DFT results

Q: What does DD-PBE0 on HSE06 geometries give for In on Si's site next to interstitial Cr in diamond cubic Si (Fd-3m) (charge 0, spin 5/2, about C3v symmetry, nucleus: In with 4 Si at 2.45 to 2.60 Å and 1 Cr at 2.64 Å, part of the defect, 2.64 Å from the atom with the most spin)?
A: The Voronoi atomic spin population ρ is 0.063 electrons.

Task: estimate the HSE result for a substitutional Ti impurity at the Ga site in ZB GaAs (charge 0, spin 1/2, about D2d symmetry, nucleus: Ti with 4 As at 2.51 to 2.52 Å, part of the defect and with the most spin).
Answer: Voronoi atomic spin population ρ 1.000 electrons, PAW-sphere s spin population of the atom 0.010 electrons, p-orbital spin population in the atom's PAW sphere 0.005 electrons and N_d↑ − N_d↓ in the atom's PAW sphere 0.860 electrons

Q: What does DD-PBE0 on HSE06 geometries give for a B–C defect pair (B_Si–C_N) in Si2N2O (Cmc21, No. 36) (charge -1, spin 1/2, about C1 symmetry, nucleus: Si with 1 O at 1.63 Å and 3 N at 1.70 to 1.74 Å, 4.2 Å from the atom with the most spin)?
A: The Voronoi atomic spin population ρ is 0.003 electrons.

Q: What does HSE give for C on O's site next to La on Zr's site in HfZrO4 (Pc) (polar orthorhombic phase, Hf and Zr in alternate (001) planes, charge 0, spin 1/2, on the O site with 1 Hf and 2 Zr at a mean 2.11 Å, about C1 symmetry, nucleus: Hf with 6 O at 1.99 to 2.28 Å and 1 C at 2.16 Å, 2.16 Å from the atom with the most spin)?
A: The Voronoi atomic spin population ρ is -0.003 electrons and the N_d↑ − N_d↓ in the atom's PAW sphere is -0.005 electrons.

Q: What does DD-PBE0 on HSE06 geometries give for a substitutional Mo impurity at the Si site in 4H-SiC (P63mc, No. 186) (4H polytype, charge 0, spin 1, on the quasi-cubic site of Si, about C3v symmetry, nucleus: Si with 4 C at 1.86 to 1.89 Å, 3.12 Å from the atom with the most spin, mean of 9 alike)?
A: The Voronoi atomic spin population ρ is 0.019 electrons.

Q: What does HSE give for a Zr–H defect pair (Zr_Al–H_i) in wurtzite AlN (P63mc, No. 186) (charge +1, spin 1/2, about Cs symmetry, nucleus: Al with 4 N at 1.88 to 1.90 Å, 3.92 Å from the atom with the most spin, mean of 2 alike) (remark: this charge is never the stable one)?
A: The Voronoi atomic spin population ρ is 0.013 electrons, the PAW-sphere s spin population of the atom is 0.003 electrons, the p-orbital spin population in the atom's PAW sphere is 0.007 electrons and the N_d↑ − N_d↓ in the atom's PAW sphere is 0.002 electrons.

Task: estimate the DD-PBE0 on HSE06 geometries result for an Al–N defect pair (Al_Sn–N_O) in rutile SnO2 (charge -1, spin 1/2, about C2v symmetry, nucleus: Sn with 6 O at 2.04 to 2.07 Å, 4.78 Å from the atom with the most spin).
Answer: Voronoi atomic spin population ρ -0.001 electrons

Task: estimate the HSE result for In on P's site in zinc-blende InP (F-43m) (charge 0, spin 1, about C3v symmetry, nucleus: P with 4 In at 2.56 to 2.57 Å, 4.19 Å from the atom with the most spin, mean of 6 alike).
Answer: Voronoi atomic spin population ρ 0.069 electrons, PAW-sphere s spin population of the atom 0.004 electrons, p-orbital spin population in the atom's PAW sphere 0.036 electrons and N_d↑ − N_d↓ in the atom's PAW sphere 0.001 electrons

Q: What does r2SCAN on HSE06 geometries give for a C–Mg defect pair (C_O–Mg_Al) in α-Al2O3 (charge -1, spin 1, about C1 symmetry, nucleus: C with 3 Al at 1.90 to 2.07 Å and 1 Mg at 2.20 Å, part of the defect and with the most spin)?
A: The Voronoi atomic spin population ρ is 1.476 electrons.

Task: estimate the r2SCAN on HSE06 geometries result for Li on C's site in C (Fd-3m) (charge 0, spin 3/2, about C3v symmetry, nucleus: C with 3 C at 1.49 Å and 1 Li at 1.78 Å, 2.93 Å from the atom with the most spin, mean of 3 alike).
Answer: Voronoi atomic spin population ρ 0.428 electrons

Task: estimate the HSE result for a substitutional Ni impurity at the Si site in zinc-blende Si0.5Ge0.5 (F-43m, No. 216) (an ordered alloy, charge +1, spin 1/2, about C3v symmetry, nucleus: Si with 4 Ge at 2.40 Å, 7.84 Å from the atom with the most spin, mean of 3 alike) (remark: sensitive to the k-mesh).
Answer: Voronoi atomic spin population ρ 0.009 electrons, PAW-sphere s spin population of the atom 0.001 electrons and p-orbital spin population in the atom's PAW sphere 0.003 electrons

Q: What does HSE give for S on O's site next to interstitial Cu in monoclinic HfO2 (P21/c) (charge +2, spin 1/2, on the O site with 3 Hf at a mean 2.08 Å, about C1 symmetry, nucleus: Hf with 7 O at 2.06 to 2.21 Å and 1 Cu at 2.61 Å, 2.61 Å from the atom with the most spin)?
A: The Voronoi atomic spin population ρ is -0.005 electrons and the N_d↑ − N_d↓ in the atom's PAW sphere is -0.004 electrons.

Task: estimate the HSE result for a F–vacancy defect pair (F_O–V_O) in zircon (ZrSiO4) (charge -2, spin 1/2, about Cs symmetry, nucleus: Zr with 6 O at 2.11 to 2.33 Å and 1 F at 2.26 Å, 3.38 Å from the atom with the most spin).
Answer: Voronoi atomic spin population ρ 0.021 electrons and N_d↑ − N_d↓ in the atom's PAW sphere 0.012 electrons

Q: What does HSE give for Pd on Mg's site in MgO (Fm-3m) (charge +1, spin 1/2, about D4h symmetry, nucleus: Pd with 6 O at 2.05 to 2.21 Å, part of the defect and with the most spin)?
A: The Voronoi atomic spin population ρ is 0.612 electrons, the p-orbital spin population in the atom's PAW sphere is -0.004 electrons and the N_d↑ − N_d↓ in the atom's PAW sphere is 0.617 electrons.

Task: estimate the PBEsol on HSE06 geometries result for a substitutional Tc impurity at the Si site in beta-Si3N4 (charge +2, spin 1/2, about Cs symmetry, nucleus: Si with 4 N at 1.70 to 1.81 Å, 3.09 Å from the atom with the most spin, mean of 2 alike).
Answer: Voronoi atomic spin population ρ 0.009 electrons

Q: What does HSE give for a substitutional Ti impurity at the Ga site in zinc-blende GaP (F-43m, No. 216) (charge -1, spin 1, about Td symmetry, nucleus: Ga with 4 P at 2.35 to 2.36 Å, 7.72 Å from the atom with the most spin, mean of 12 alike)?
A: The Voronoi atomic spin population ρ is 0.001 electrons.

Task: estimate the PBEsol on HSE06 geometries result for Cd on Ga's site next to Mg on Ga's site in wurtzite GaN (P63mc) (charge 0, spin 1, about Cs symmetry, nucleus: Cd with 4 N at 2.12 to 2.21 Å, part of the defect, 2.21 Å from the atom with the most spin).
Answer: Voronoi atomic spin population ρ 0.073 electrons

Q: What does r2SCAN on HSE06 geometries give for a substitutional Ta impurity at the Ti site in rutile TiO2 (P42/mnm, No. 136) (charge 0, spin 1/2, about C2v symmetry, nucleus: Ti with 6 O at 2.00 to 2.03 Å, with the most spin) (remark: the defect's images may have set the spin's place)?
A: The Voronoi atomic spin population ρ is 0.483 electrons.

Task: estimate the DD-PBE0 on HSE06 geometries result for a Cl–vacancy defect pair (Cl_O–V_O) in monoclinic ZrO2 (charge 0, spin 1/2, on the O site with 3 Zr at a mean 2.09 Å and the O site with 3 Zr at a mean 2.09 Å, about C1 symmetry, nucleus: Zr with 7 O at 2.07 to 2.27 Å, 3.09 Å from the atom with the most spin).
Answer: Voronoi atomic spin population ρ 0.180 electrons

Task: estimate the PBEsol on HSE06 geometries result for a Hf–Sn defect pair (Hf_Si–Sn_Si) in alpha-quartz SiO2 (charge +1, spin 1/2, about C1 symmetry, nucleus: Hf with 6 O at 1.89 to 2.76 Å, part of the defect, 2.28 Å from the atom with the most spin).
Answer: Voronoi atomic spin population ρ -0.011 electrons

Q: What does r2SCAN on HSE06 geometries give for O on N's site next to Si on B's site in h-BN (P63/mmc) (at the measured lattice, charge -1, spin 1/2, about C1 symmetry, nucleus: Si with 2 N at 1.76 to 1.78 Å, part of the defect and with the most spin) (remark: this charge is never the stable one)?
A: The Voronoi atomic spin population ρ is 0.485 electrons.

Task: estimate the HSE result for a substitutional Tc impurity at the Ge site in argutite (GeO2) (charge -1, spin 1, about D2h symmetry, nucleus: Tc with 6 O at 2.00 to 2.01 Å, part of the defect and with the most spin).
Answer: Voronoi atomic spin population ρ 1.625 electrons, PAW-sphere s spin population of the atom 0.006 electrons, p-orbital spin population in the atom's PAW sphere 0.004 electrons, N_d↑ − N_d↓ in the atom's PAW sphere 1.550 electrons and f-electron spin density integrated over the atomic PAW sphere 0.001 electrons

Q: What does r2SCAN on HSE06 geometries give for a substitutional C impurity at the O site in hexagonal La2O3 (charge 0, spin 1, on the O site with 6 La at a mean 2.73 Å, about C2h symmetry, nucleus: La with 7 O at 2.36 to 2.74 Å, 5.14 Å from the atom with the most spin, mean of 4 alike)?
A: The Voronoi atomic spin population ρ is 0.001 electrons.

Task: estimate the PBEsol on HSE06 geometries result for a F–Si defect pair (F_O–Si_Hf) in zircon-type HfSiO4 (charge +2, spin 1/2, about C1 symmetry, nucleus: Si with 5 O at 1.69 to 1.93 Å and 1 Si at 2.52 Å, part of the defect, 3.15 Å from the atom with the most spin).
Answer: Voronoi atomic spin population ρ -0.002 electrons

Q: What does HSE give for a Fe–N defect pair (Fe_Ga–N_O) in β-Ga2O3 (C2/m, No. 12) (charge +1, spin 5/2, on the Ga site with 6 O at a mean 2.00 Å and the O site with 3 Ga at a mean 1.87 Å, about Cs symmetry, nucleus: Fe with 5 O at 1.94 to 2.13 Å and 1 N at 2.09 Å, part of the defect and with the most spin)?
A: The Voronoi atomic spin population ρ is 4.276 electrons, the PAW-sphere s spin population of the atom is 0.013 electrons, the p-orbital spin population in the atom's PAW sphere is 0.025 electrons and the N_d↑ − N_d↓ in the atom's PAW sphere is 4.195 electrons.

Q: What does HSE give for Cd on a lattice site in Ge-I (at the measured lattice, charge -1, spin 1/2, about Cs symmetry, nucleus: Ge with 4 Ge at 2.44 to 2.46 Å, 6.25 Å from the atom with the most spin, mean of 2 alike) (remark: probably depends on the cell's size; sensitive to the k-mesh)?
A: The Voronoi atomic spin population ρ is 0.029 electrons, the PAW-sphere s spin population of the atom is 0.001 electrons, the p-orbital spin population in the atom's PAW sphere is 0.017 electrons and the N_d↑ − N_d↓ in the atom's PAW sphere is 0.001 electrons.

Task: estimate the DD-PBE0 on HSE06 geometries result for a substitutional Sb impurity at the Y site in cubic Y2O3 (Ia-3, No. 206) (charge -3, spin 1/2, on the Y site with 6 O at a mean 2.28 Å, about C2 symmetry, nucleus: Y with 6 O at 2.15 to 2.36 Å, 3.67 Å from the atom with the most spin, mean of 2 alike) (remark: this charge is never the stable one).
Answer: Voronoi atomic spin population ρ 0.004 electrons